- 2H-AlN, Co_{i}, charge state -1: DFT-r2SCAN distance from Co to N (the 3 nearest N) 1.95 Å, stretching force constant between Co and N (the 3 nearest N) 8.8 eV/Å², distance from Co to Al (the 3 nearest Al) 2.13 Å, stretching force constant between Co and Al (the 3 nearest Al) 10.6 eV/Å², distance from Co to Al (the 4th to 6th nearest Al) 2.36 Å, stretching force constant between Co and Al (the 4th to 6th nearest Al) 3.8 eV/Å²